Simulation summary

Formula  Symmetry  System  Functional  Remark  Substitutional energy [eV]
TiHf4NbC6  P3m1  N substituting for C (site 1 of 6), 1 in 24  HSE06  doubtful: it includes the strain energy of another functional's geometry  -2.24
MgTa₂S₄  #44  P at the S position (4-fold site), 1 in every 20 substituted  r2SCAN+SOC  doubtful: it includes the strain energy of another functional's geometry  1.57
Cd₃AsI₃  #6  Ge at the As position, 1 in every 4 substituted  AM05  doubtful: it includes the strain energy of another functional's geometry  1.62
CuAlTe₂  #122  Mo at the Al position, 1 in every 8 substituted  HSE06  doubtful: it includes the strain energy of another functional's geometry  3.09